DFT results

We ran r²SCAN+U shifted to the HSE06 gap on LiCoF4 (space group P21/c) and found that its refractive index at 589 nm at 3° to the c axis is 1.57, its refractive index at 589 nm for light polarized along b is 1.60 and its principal refractive index at 589 nm (axis close to the bc-plane normal) is 1.70. We ran r²SCAN on Sr2Ga7Al (space group P-4m2) and found that its 4s-projected electron count per Ga site in the occupied bands is 1.1, its occupied Ga 4s band centre relative to E_F is -6.77 eV, its 4p-projected electron count per Ga site in the occupied bands is 2.3, its occupied Ga 4p band centre relative to E_F is -3.44 eV, its 3p-projected electron count per Al site in the occupied bands is 2.0 and its occupied Al 3p band centre relative to E_F is -3.77 eV. We ran r²SCAN shifted to the HSE06 gap on Sr2GeO4 (space group I4/mmm) and found that its threshold energy for direct absorption of 1 per micrometer is 5.04 eV, its computed onset energy in excess of the band gap E_g is 0.44 eV, its threshold energy for direct absorption of 10 per micrometer is 5.61 eV, its α_dir(589 nm) is 0.00 per μm and its ideal solar cell efficiency for a 0.5 μm thick absorber with direct absorption only is 0.0 %. When Ta4CuGaC2 (space group P-6m2) is calculated with r²SCAN, the Fermi-level DOS projected onto Ta 5d orbitals (per eV per Ta atom) is 0.64, the Fermi-level DOS projected onto Cu 3d orbitals (per eV per Cu atom) is 0.18, the Fermi-level DOS projected onto Ga 4s orbitals (per eV per Ga atom) is 0.006, the Fermi-level DOS projected onto Ga 4p orbitals (per eV per Ga atom) is 0.078 and the Fermi-level DOS projected onto C 2p orbitals (per eV per C atom) is 0.052.